Relaxed structures from a DFT study of Sc on Nb's site at the 1/2⟨111⟩ screw dislocation in Nb (Im-3m)

They can include metastable forms and reference structures, such as a clean host or a free molecule. Learned potentials proposed many of the starting structures, and made any amorphous part.

The defect in the dipole's cell (Nb404Sc), relaxed in PBEsol with the first 222 atoms held:
405
Lattice="20.0833 -20.8592 1.4861 20.0833 20.8592 -1.4861 0 0 8.5031" pbc="T T T"
Nb 34.175 3.365 -0.151
Nb 6.013 5.881 -0.106
Nb 15.473 -1.025 0.122
Nb 30.237 1.029 0.224
Nb 10.142 3.651 0.221
Nb 30.234 5.734 0.209
Nb 27.484 -3.616 0.392
Nb 11.457 -8.085 0.644
Nb 11.462 -3.385 0.558
Nb 32.935 1.031 0.701
Nb 8.775 1.329 0.714
Nb 36.821 3.387 0.676
Nb 4.669 3.598 0.686
Nb 26.17 -1.316 1.019
Nb 18.139 -1.093 1.017
Nb 32.847 5.721 0.962
Nb 8.76 5.883 1.038
Nb 22.065 -3.538 1.114
Nb 18.024 -5.757 1.225
Nb 31.607 -1.334 1.165
Nb 7.447 -1.036 1.178
Nb 18.022 -15.104 1.255
Nb 22.016 -12.722 1.275
Nb 18.009 -10.43 1.293
Nb 22.019 -8.134 1.258
Nb 26.105 -5.878 1.344
Nb 14.088 -3.372 1.294
Nb 28.92 3.38 1.321
Nb 26.103 -10.428 1.428
Nb 14.072 -8.076 1.438
Nb 14.071 -12.788 1.451
Nb 35.56 1.017 1.526
Nb 3.401 1.272 1.47
Nb 10.148 -5.739 1.67
Nb 30.24 -3.655 1.658
Nb 10.145 -1.034 1.655
Nb 7.389 3.617 1.793
Nb 20.811 -1.182 1.946
Nb 31.551 3.379 1.945
Nb 20.809 -19.681 2.008
Nb 31.542 8.079 2.007
Nb 20.682 -5.812 2.14
Nb 24.762 -3.595 2.12
Nb 16.736 -3.391 2.119
Nb 28.871 -1.329 2.136
Nb 12.847 -1.041 2.131
Nb 20.678 -15.047 2.173
Nb 20.67 -10.429 2.211
Nb 16.691 -12.777 2.273
Nb 24.733 -12.705 2.3
Nb 24.736 -8.151 2.282
Nb 16.692 -8.084 2.259
Nb 12.761 -5.727 2.421
Nb 38.224 1.089 2.424
Nb 6.077 1.315 2.434
Nb 12.764 -10.432 2.472
Nb 28.852 -5.884 2.488
Nb 27.535 1.036 2.581
Nb 11.511 1.324 2.578
Nb 34.175 3.365 2.683
Nb 6.013 5.881 2.729
Nb 8.831 -3.384 2.768
Nb 23.49 -1.273 2.89
Nb 19.394 -3.457 3.008
Nb 15.473 -1.025 2.956
Nb 30.234 5.734 3.043
Nb 19.392 -17.403 3.054
Nb 19.336 -8.107 3.14
Nb 23.378 -5.862 3.127
Nb 30.237 1.029 3.058
Nb 10.142 3.651 3.055
Nb 15.39 -15.137 3.239
Nb 23.371 -14.994 3.162
Nb 19.334 -12.752 3.156
Nb 23.37 -10.428 3.205
Nb 15.388 -5.726 3.211
Nb 27.484 -3.616 3.227
Nb 15.38 -10.431 3.275
Nb 27.473 -12.699 3.39
Nb 27.478 -8.159 3.373
Nb 11.462 -3.385 3.392
Nb 11.457 -8.085 3.478
Nb 32.935 1.031 3.535
Nb 8.775 1.329 3.548
Nb 36.821 3.387 3.51
Nb 4.669 3.598 3.52
Nb 32.847 5.721 3.796
Nb 22.065 -3.538 3.949
Nb 26.17 -1.316 3.853
Nb 18.139 -1.093 3.851
Nb 8.76 5.883 3.872
Nb 22.059 -17.322 4
Nb 31.607 -1.334 3.999
Nb 7.447 -1.036 4.012
Nb 18.022 -15.104 4.089
Nb 22.016 -12.722 4.109
Nb 18.009 -10.43 4.128
Nb 22.019 -8.134 4.092
Nb 18.024 -5.757 4.059
Nb 14.088 -3.372 4.128
Nb 26.105 -5.878 4.179
Nb 28.92 3.38 4.155
Nb 14.071 -12.788 4.286
Nb 26.103 -10.428 4.262
Nb 14.072 -8.076 4.272
Nb 3.401 1.272 4.305
Nb 35.56 1.017 4.36
Nb 10.148 -5.739 4.504
Nb 30.24 -3.655 4.492
Nb 10.145 -1.034 4.489
Nb 7.389 3.617 4.627
Nb 20.809 -19.681 4.843
Nb 20.811 -1.182 4.78
Nb 31.551 3.379 4.78
Nb 31.542 8.079 4.841
Nb 20.678 -15.047 5.007
Nb 20.67 -10.429 5.046
Nb 20.682 -5.812 4.975
Nb 24.762 -3.596 4.954
Nb 16.736 -3.391 4.953
Nb 28.871 -1.329 4.97
Nb 12.847 -1.041 4.966
Nb 16.691 -12.777 5.107
Nb 24.733 -12.705 5.135
Nb 24.736 -8.151 5.116
Nb 16.692 -8.084 5.093
Nb 12.764 -10.432 5.306
Nb 28.852 -5.884 5.322
Nb 12.761 -5.727 5.255
Nb 38.224 1.089 5.258
Nb 6.077 1.315 5.268
Nb 27.535 1.036 5.416
Nb 11.511 1.324 5.412
Nb 34.175 3.365 5.518
Nb 8.831 -3.384 5.602
Nb 6.013 5.881 5.563
Nb 23.49 -1.273 5.725
Nb 19.394 -3.457 5.843
Nb 15.473 -1.025 5.79
Nb 19.392 -17.404 5.888
Nb 30.237 1.029 5.892
Nb 10.142 3.651 5.89
Nb 30.234 5.734 5.878
Nb 23.371 -14.994 5.996
Nb 19.334 -12.752 5.99
Nb 23.37 -10.427 6.039
Nb 19.336 -8.107 5.975
Nb 23.378 -5.862 5.961
Nb 15.388 -5.726 6.045
Nb 15.39 -15.137 6.073
Nb 15.38 -10.431 6.11
Nb 27.484 -3.616 6.061
Nb 27.473 -12.699 6.225
Nb 27.478 -8.159 6.207
Nb 11.462 -3.385 6.226
Nb 11.457 -8.085 6.313
Nb 36.821 3.387 6.344
Nb 32.935 1.031 6.37
Nb 8.775 1.329 6.382
Nb 4.669 3.598 6.355
Nb 32.847 5.721 6.63
Nb 26.17 -1.316 6.688
Nb 18.139 -1.093 6.686
Nb 8.76 5.883 6.706
Nb 22.059 -17.322 6.834
Nb 22.065 -3.538 6.783
Nb 31.607 -1.334 6.833
Nb 7.447 -1.036 6.847
Nb 18.022 -15.104 6.923
Nb 22.016 -12.722 6.943
Nb 22.019 -8.134 6.926
Nb 18.024 -5.757 6.894
Nb 18.009 -10.43 6.962
Nb 26.105 -5.878 7.013
Nb 14.088 -3.372 6.962
Nb 28.92 3.38 6.99
Nb 14.071 -12.788 7.12
Nb 26.103 -10.428 7.097
Nb 14.072 -8.075 7.106
Nb 3.401 1.272 7.139
Nb 35.56 1.017 7.195
Nb 10.148 -5.739 7.339
Nb 30.24 -3.655 7.327
Nb 10.145 -1.034 7.324
Nb 7.389 3.617 7.461
Nb 20.811 -1.182 7.614
Nb 31.551 3.379 7.614
Nb 20.809 -19.681 7.677
Nb 31.542 8.079 7.675
Nb 20.678 -15.047 7.841
Nb 20.682 -5.812 7.809
Nb 24.762 -3.595 7.789
Nb 16.736 -3.391 7.787
Nb 28.871 -1.329 7.804
Nb 12.847 -1.041 7.8
Nb 16.691 -12.777 7.942
Nb 20.67 -10.429 7.88
Nb 16.692 -8.084 7.927
Nb 24.733 -12.705 7.969
Nb 24.736 -8.151 7.951
Nb 12.764 -10.432 8.14
Nb 12.761 -5.727 8.089
Nb 38.224 1.089 8.092
Nb 6.077 1.315 8.103
Nb 28.852 -5.884 8.157
Nb 11.511 1.324 8.247
Nb 27.535 1.036 8.25
Nb 8.831 -3.384 8.437
Nb 23.49 -1.273 8.559
Nb 19.392 -17.403 8.723
Nb 19.394 -3.457 8.677
Nb 23.371 -14.994 8.831
Nb 19.334 -12.752 8.824
Nb 19.336 -8.107 8.809
Nb 23.378 -5.862 8.795
Nb 15.39 -15.137 8.907
Nb 15.38 -10.431 8.944
Nb 23.37 -10.427 8.874
Nb 15.388 -5.726 8.88
Nb 27.478 -8.159 9.042
Nb 27.473 -12.699 9.059
Nb 22.059 -17.322 9.669
Nb 20.987 17.402 -1.178
Nb 11.525 10.426 -0.654
Nb 27.617 10.428 -0.594
Nb 15.642 8.142 -0.399
Nb 23.694 8.08 -0.377
Nb 19.712 10.423 -0.387
Nb 15.646 12.705 -0.417
Nb 23.695 12.771 -0.391
Nb 19.694 5.802 -0.258
Nb 19.699 15.047 -0.289
Nb 23.644 3.386 -0.239
Nb 15.62 3.592 -0.241
Nb 19.57 1.175 -0.069
Nb 19.573 19.679 -0.132
Nb 10.146 8.156 0.206
Nb 36.979 -1.274 0.407
Nb 4.823 -1.021 0.353
Nb 26.316 8.067 0.439
Nb 14.264 10.424 0.443
Nb 26.316 12.787 0.425
Nb 14.27 5.87 0.533
Nb 26.294 3.366 0.585
Nb 22.364 5.737 0.648
Nb 18.367 8.134 0.632
Nb 22.37 10.424 0.593
Nb 18.371 12.714 0.616
Nb 22.365 15.113 0.618
Nb 18.321 17.326 0.712
Nb 31.619 -5.886 0.841
Nb 18.314 3.525 0.763
Nb 7.538 -5.724 0.916
Nb 22.243 1.087 0.862
Nb 14.211 1.31 0.859
Nb 35.713 -3.603 1.193
Nb 3.561 -3.391 1.205
Nb 28.927 8.08 1.233
Nb 12.898 8.151 1.342
Nb 12.903 12.699 1.325
Nb 25.005 10.426 1.437
Nb 12.896 3.61 1.486
Nb 25 5.718 1.504
Nb 16.949 10.424 1.49
Nb 21.084 12.803 1.54
Nb 24.998 15.135 1.476
Nb 17 5.856 1.585
Nb 21.083 8.045 1.555
Nb 17.007 14.992 1.551
Nb 10.151 -10.432 1.682
Nb 30.234 -8.16 1.674
Nb 20.985 3.445 1.706
Nb 20.988 17.406 1.661
Nb 24.909 1.02 1.757
Nb 16.889 1.266 1.822
Nb 34.361 -5.881 1.984
Nb 6.207 -3.369 2.03
Nb 11.527 5.878 2.225
Nb 11.522 10.426 2.18
Nb 27.621 10.427 2.236
Nb 34.304 -1.319 2.278
Nb 2.159 -1.092 2.29
Nb 27.624 5.719 2.291
Nb 15.635 8.142 2.432
Nb 15.639 12.705 2.413
Nb 23.698 12.779 2.439
Nb 28.854 -10.43 2.534
Nb 23.699 8.072 2.453
Sc 19.707 10.425 2.501
Nb 19.702 15.055 2.542
Nb 23.647 3.382 2.597
Nb 15.617 3.587 2.589
Nb 19.699 5.795 2.575
Nb 8.842 -8.084 2.705
Nb 19.573 19.681 2.704
Nb 19.57 1.172 2.767
Nb 32.992 -3.62 2.92
Nb 10.144 8.156 3.041
Nb 36.979 -1.273 3.242
Nb 4.822 -1.022 3.187
Nb 26.315 8.066 3.272
Nb 14.276 10.423 3.286
Nb 26.314 12.789 3.259
Nb 26.295 3.365 3.42
Nb 14.271 5.873 3.366
Nb 22.438 10.425 3.44
Nb 22.359 5.746 3.489
Nb 18.333 8.066 3.478
Nb 18.334 12.783 3.461
Nb 22.36 15.104 3.46
Nb 18.324 17.326 3.545
Nb 18.317 3.525 3.596
Nb 31.618 -5.886 3.675
Nb 22.243 1.086 3.697
Nb 14.212 1.311 3.695
Nb 7.539 -5.723 3.751
Nb 35.71 -3.598 4.024
Nb 3.564 -3.387 4.04
Nb 28.927 8.08 4.069
Nb 12.895 8.153 4.175
Nb 12.899 12.697 4.157
Nb 12.897 3.61 4.321
Nb 24.999 5.715 4.337
Nb 17.019 10.424 4.336
Nb 25.014 10.426 4.276
Nb 24.998 15.138 4.309
Nb 16.994 5.845 4.429
Nb 21.045 8.103 4.4
Nb 21.045 12.746 4.386
Nb 17.001 15.002 4.394
Nb 10.149 -10.432 4.518
Nb 30.231 -8.16 4.508
Nb 20.987 3.443 4.54
Nb 20.99 17.409 4.494
Nb 24.909 1.019 4.592
Nb 16.891 1.268 4.657
Nb 34.362 -5.885 4.817
Nb 6.209 -3.368 4.865
Nb 11.526 10.426 5.014
Nb 34.304 -1.32 5.114
Nb 2.159 -1.091 5.125
Nb 27.623 5.721 5.127
Nb 11.528 5.879 5.06
Nb 27.616 10.428 5.073
Nb 15.641 12.699 5.245
Nb 15.639 8.147 5.262
Nb 23.692 8.073 5.285
Nb 23.692 12.778 5.271
Nb 28.854 -10.43 5.369
Nb 23.644 3.386 5.43
Nb 15.62 3.591 5.426
Nb 19.701 5.802 5.404
Nb 19.71 10.425 5.391
Nb 19.706 15.048 5.372
Nb 8.842 -8.084 5.54
Nb 19.573 19.68 5.539
Nb 19.57 1.173 5.602
Nb 32.993 -3.621 5.754
Nb 10.145 8.156 5.875
Nb 4.823 -1.021 6.022
Nb 36.98 -1.276 6.077
Nb 26.31 8.068 6.112
Nb 14.275 10.424 6.118
Nb 26.31 12.787 6.098
Nb 14.273 5.875 6.206
Nb 26.294 3.365 6.255
Nb 22.358 5.746 6.321
Nb 18.359 8.123 6.297
Nb 22.378 10.424 6.258
Nb 18.363 12.724 6.28
Nb 22.361 15.105 6.292
Nb 18.317 3.531 6.435
Nb 18.323 17.32 6.384
Nb 31.62 -5.886 6.511
Nb 22.243 1.087 6.532
Nb 14.211 1.31 6.529
Nb 7.537 -5.725 6.586
Nb 35.714 -3.603 6.859
Nb 3.562 -3.391 6.873
Nb 28.926 8.081 6.901
Nb 12.901 8.154 7.008
Nb 12.906 12.696 6.99
Nb 25.006 10.427 7.107
Nb 24.994 15.132 7.141
Nb 12.898 3.61 7.154
Nb 24.995 5.721 7.169
Nb 21.049 8.095 7.238
Nb 17.005 10.423 7.171
Nb 21.052 12.755 7.222
Nb 17.007 14.991 7.224
Nb 30.232 -8.161 7.343
Nb 16.999 5.856 7.258
Nb 10.153 -10.432 7.352
Nb 24.909 1.019 7.426
Nb 20.984 3.449 7.37
Nb 16.89 1.266 7.49
Nb 34.365 -5.886 7.657
Nb 6.208 -3.369 7.7
Nb 34.304 -1.319 7.948
Nb 11.527 5.878 7.893
Nb 2.16 -1.092 7.959
Nb 27.624 5.72 7.96
Nb 28.853 -10.43 8.203
Nb 8.841 -8.085 8.373
Nb 32.993 -3.62 8.588
